Simulation summary

When a C atom (in C8H21HfO4; bonded to 3 H and C; C-C 1.52 Å; one of 3 alike) of reacted Hf(OEt)4 (turned into C8H21HfO4 (with H from the slab, on Ru)) on ruthenium (0001) bearing a complete H adlayer in the fcc positions (coverage 0.63 per nm²) is calculated with r2SCAN+rVV10 (remark: other products may be lower), the C-H bond distance is 1.09 Å and the vertical distance above the highest heavy atom of the adsorbate-free surface is 4.2 Å.
We ran r2SCAN+rVV10 on a C atom (bonded to H and 2 C; one of 2 alike) of intact adsorbed CoCp2 on distorted cubic TaN(100) without adsorbates (coverage 0.65 per nm²) (remark: the thin slab distorts; the surface is metastable, as it has a lower form; partly dissociated, with a bond stretched by over 18%) and found that its C-H bond distance is 1.08 Å, its smallest bonded C–C distance is 1.39 Å, its d_max(C–C) is 1.44 Å and its vertical distance above the highest heavy atom of the adsorbate-free surface is 2.7 Å.
We ran r2SCAN+rVV10 on a C atom (in C5H7O2; bonded to H and 2 C, and to Rh of the surface) of the adsorbed product of the step Cu(acac)2 → Cu(acac)* + acac* on Rh(111) (clean surface) (coverage 1.01 per nm²) (remark: the product may have lower forms) and found that its C-H bond distance is 1.09 Å, its smallest bonded C–C distance is 1.43 Å, its d_max(C–C) is 1.49 Å, its C(adsorbate)-Rh(surface) bond distance is 2.15 Å and its vertical distance above the highest heavy atom of the adsorbate-free surface is 2.1 Å.
We ran r2SCAN+rVV10 on a C atom (in C4H12NSi; bonded to 3 H and C; one of 2 alike) of the adsorbed product of the step SiH2(NEt2)2 → SiH2(NEt2)* + NEt2* on clean (100) surface of germanium with p(2×2) ordering of buckled dimers (coverage 0.78 per nm²) (remark: the product may have lower forms) and found that its C-H bond distance is 1.09 Å, its C–C bond length is 1.53 Å and its vertical distance above the highest heavy atom of the adsorbate-free surface is 2.0 Å.
We ran r2SCAN+rVV10 on a C atom (in C11H19O2; bonded to 3 H and C; one of 6 alike) of reacted 2,2,6,6-tetramethyl-3,5-heptanedione (enol) (split into C11H19O2 (on Zr) and H (on O)) on hydroxylated (-111) face of monoclinic-phase ZrO2 bearing 4.5 bridging OH groups per square nanometer (coverage 0.56 per nm²) (remark: other products may be lower) and found that its C-H bond distance is 1.09 Å, its C–C bond length is 1.53 Å and its vertical distance above the highest heavy atom of the adsorbate-free surface is 2.3 Å.
When a C atom (bonded to H and 2 C, and to Zn of the surface) of intact adsorbed acetylacetone (enol) on hydroxylated (0001) surface of wurtzite ZnO with 5.6 bridging OH groups per nm² (coverage 0.92 per nm²) is calculated with r2SCAN+rVV10 (remark: the slab has an unscreened polarization field; at best metastable, as a reacted form is lower; a bond of the surface opens), the C-H bond distance is 1.09 Å, the smallest bonded C–C distance is 1.42 Å, the d_max(C–C) is 1.54 Å, the C(adsorbate)-Zn(surface) bond distance is 2.13 Å and the vertical distance above the highest heavy atom of the adsorbate-free surface is 0.9 Å.
We ran r2SCAN+rVV10 on a C atom (in CHO2; bonded to H and 2 O) of reacted HCOOH (split into CHO2 (on Y) and H (on O)) on clean bixbyite Y2O3(111) surface (coverage 0.52 per nm²) (remark: other products may be lower) and found that its C-H bond distance is 1.10 Å, its shortest C–O bond length is 1.24 Å, its longest C-O bond distance is 1.28 Å and its vertical distance above the highest heavy atom of the adsorbate-free surface is 1.4 Å.
When a C atom (in C6H14N; bonded to H, N and 2 C; one of 2 alike) of the adsorbed product of the step SiH3(NiPr2) → SiH3* + NiPr2* on W(110) (clean surface) (coverage 0.88 per nm²) is calculated with r2SCAN+rVV10 (remark: the product may have lower forms), the C-H bond distance is 1.12 Å, the C-N bond distance is 1.50 Å, the smallest bonded C–C distance is 1.52 Å, the d_max(C–C) is 1.53 Å and the vertical distance above the highest heavy atom of the adsorbate-free surface is 2.7 Å.
When a C atom (in C8H19HfN2O2; bonded to 3 H and C; C-C 1.49 Å) of the adsorbed product of the step O-Hf(NEtMe)3* + AcOH → O-Hf(NEtMe)2(OAc)* + HNEtMe (earlier: Hf(NEtMe)4 binds at O-H and loses NEtMe as HNEtMe) on silanol-terminated SiO2 (α-cristobalite, (101) face) with 4.9 single ≡Si–OH sites per nm² (coverage 0.61 per nm²) is calculated with r2SCAN+rVV10 (remark: the product may have lower forms), the C-H bond distance is 1.09 Å and the vertical distance above the highest heavy atom of the adsorbate-free surface is 2.5 Å.
When a C atom (bonded to 2 H, O and C) of intact adsorbed EtOH on bare zinc-blende ZnS(110) (coverage 0.82 per nm²) is calculated with r2SCAN+rVV10, the C-H bond distance is 1.09 Å, the C-O bond distance is 1.45 Å, the C–C bond length is 1.51 Å and the vertical distance above the highest heavy atom of the adsorbate-free surface is 2.3 Å.
When a C atom (bonded to 3 H and Al) of intact adsorbed AlMeCl2 on (111) surface of iridium with 25% of its fcc hollows occupied by oxygen in a 2×2 superstructure (coverage 0.98 per nm²) is calculated with r2SCAN+rVV10 (remark: at best metastable, as a reacted form is lower), the C-H bond distance is 1.09 Å, the C-Al bond distance is 1.93 Å and the vertical distance above the highest heavy atom of the adsorbate-free surface is 3.0 Å.
We ran r2SCAN+rVV10 on a C atom (in C5H5Ni; bonded to H, 2 C and Ni; one of 5 alike) of the adsorbed product of the step Si-H* + NiCp2 → Si-Ni(C5H5)* + CpH on (2×1)-reconstructed Si(100) surface with each dimer atom capped by one H (coverage 0.85 per nm²) (remark: the product may have lower forms) and found that its C-H bond distance is 1.08 Å, its smallest bonded C–C distance is 1.42 Å, its d_max(C–C) is 1.43 Å, its C-Ni bond distance is 2.12 Å and its vertical distance above the highest heavy atom of the adsorbate-free surface is 2.6 Å.
When a C atom (bonded to H, 2 C and Ru, and to Mo of the surface; C-C 1.43 to 1.50 Å, C-Ru 2.25 Å, C-surface Mo 2.55 Å) of intact adsorbed (benzene)(1,3-cyclohexadiene)ruthenium on Mo(110) (clean surface) (coverage 0.89 per nm²) is calculated with r2SCAN+rVV10 (remark: partly dissociated, with a bond stretched by over 18%), the C-H bond distance is 1.09 Å and the vertical distance above the highest heavy atom of the adsorbate-free surface is 2.6 Å.
When a C atom (in C4H10Ga; bonded to 3 H and C; 2.0 Å above the adsorbate-free surface's top heavy atom) of the adsorbed product of the step O-H* + GaEt3 → O-GaEt2* + C2H6 on hydroxylated (-111) face of monoclinic-phase HfO2 bearing 2.3 terminal and 2.3 bridging OH groups per square nanometer (coverage 0.76 per nm²) is calculated with r2SCAN+rVV10 (remark: the product may have lower forms), the C-H bond distance is 1.09 Å and the C–C bond length is 1.53 Å.
When a C atom (in C4H13N2OSn; bonded to 3 H and N; C-N 1.48 Å; one of 2 alike) of the adsorbed product of the step O-Sn(NMe2)3* + H2O → O-Sn(NMe2)2(OH)* + HNMe2 (earlier: Sn(NMe2)4 binds at O-H and loses NMe2 as HNMe2) on amorphous InGaZnO4 surface at a coverage of 6.9 OH per nm² (coverage 0.86 per nm²) is calculated with r2SCAN+rVV10 (remark: one small patch, and a learned potential made the glass; the surface is metastable, as it has a lower form; the product may have lower forms), the C-H bond distance is 1.09 Å and the vertical distance above the highest heavy atom of the adsorbate-free surface is 1.3 Å.